Simulation summary

Sc2H4S (space group R-3m) by DFT (r2SCAN) => reflection dip wavelength λ_dip 650 nm, reflectivity at the dip 27 %
SrPdBi2 (space group Cmcm, No. 63) by r2SCAN+rVV10 => reflection dip wavelength λ_dip 480 nm, reflectivity at the dip 38 %
Ti6Co2Ir (space group Immm) by DFT (r2SCAN) => reflection dip wavelength λ_dip 400 nm, reflectivity at the dip 54 %
Zr2Pt (space group I4/mcm) by DFT (r2SCAN) => reflection dip wavelength λ_dip 430 nm, reflectivity at the dip 50 %
BaPd2SnSb (space group P4/nmm, No. 129) by DFT (r2SCAN) => reflection dip wavelength λ_dip 470 nm, reflectivity at the dip 21 %
Heusler ErPd2In by DFT (r2SCAN) => reflection dip wavelength λ_dip 440 nm, reflectivity at the dip 21 %
NbMoGaC (space group P63mc, No. 186) by DFT (r2SCAN) => reflection dip wavelength λ_dip 570 nm, reflectivity at the dip 44 %
TiWC2 (space group R-3m, No. 166) by DFT (r2SCAN) => reflection dip wavelength λ_dip 450 nm, reflectivity at the dip 38 %
Ta4Au2CN (space group P-3m1, No. 164) by DFT (r2SCAN) => reflection dip wavelength λ_dip 480 nm, reflectivity at the dip 48 %
CaLaTe2 (space group R-3m, No. 166) by r2SCAN+rVV10 => reflection dip wavelength λ_dip 580 nm, reflectivity at the dip 13 %
LiBaTe2 (space group P4/nmm, No. 129) by r2SCAN+rVV10 => reflection dip wavelength λ_dip 530 nm, reflectivity at the dip 10 %
primitive tetragonal erbium rhodium boride by DFT (r2SCAN) => reflection dip wavelength λ_dip 500 nm, reflectivity at the dip 48 %
LaRhAsO (space group P4/nmm) by DFT (r2SCAN) => reflection dip wavelength λ_dip 460 nm, reflectivity at the dip 34 %
Sr5Si3 (space group I4/mcm, No. 140) by DFT (r2SCAN) => reflection dip wavelength λ_dip 720 nm, reflectivity at the dip 36 %
SrCa2LaCu (space group P4/mmm) by DFT (r2SCAN) => reflection dip wavelength λ_dip 420 nm, reflectivity at the dip 43 %
Sr2AgZn4In3 (space group P-4m2) by DFT (r2SCAN) => reflection dip wavelength λ_dip 410 nm, reflectivity at the dip 50 %
Ca3Mg2Ni7 (space group R-3m, No. 166) by DFT (r2SCAN) => reflection dip wavelength λ_dip 420 nm, reflectivity at the dip 43 %
KNpS3 (space group Pm-3m, No. 221) by r2SCAN+rVV10 => reflection dip wavelength λ_dip 520 nm, reflectivity at the dip 22 %
Y6BSe5 (space group C2/m, No. 12) by DFT (r2SCAN) => reflection dip wavelength λ_dip 500 nm, reflectivity at the dip 18 %
Sr2Cu6Al3 (space group R-3c) by DFT (r2SCAN) => reflection dip wavelength λ_dip 420 nm, reflectivity at the dip 46 %
Y2MgPt4Al3 (space group P-4m2, No. 115) by DFT (r2SCAN) => reflection dip wavelength λ_dip 440 nm, reflectivity at the dip 34 %
NiRh3 (space group P4/mmm) by DFT (r2SCAN) => reflection dip wavelength λ_dip 400 nm, reflectivity at the dip 73 %
TiNbTe4 (space group C2/m, No. 12) by r2SCAN+rVV10 => reflection dip wavelength λ_dip 600 nm, reflectivity at the dip 32 %
Ti3Sn (space group Pm-3n, No. 223) by DFT (r2SCAN) => reflection dip wavelength λ_dip 420 nm, reflectivity at the dip 46 %